Computed values

formula	space group	case	theory	mean atomic volume [Å3/atom]
GeSi4C	Imm2, #44	+2.4% axial strain in the [010] direction	GFN1-xTB (tight binding)	19
Sr2TeBr2	R-3m, #166	-	SCAN+rVV10	37